First-principles data

formula	space group	case	theory	calculated electronic band gap [eV]
trigonal Cd2Sb2Sr	P-3m1, No. 164	on the r2SCAN+rVV10 structure	G0W0 from r2SCAN	0.68